Simulation summary

Within r²SCAN+rVV10, an isolated slab with 8 metal-atom layers built from bulk P42/nmc Hf0.5Zr0.5O2 in the (100) orientation (bare slab with cations ordered in alternating Hf and Zr planes, Miller indices for a 3.6 × 3.6 × 5.2 Å cell) (remark: not checked against measurements; it may have no barrier to the lower form; only metastable) is found to have an effective coordination number (ECN) in cation layer 3 from the surface, top and bottom averaged of 7.1.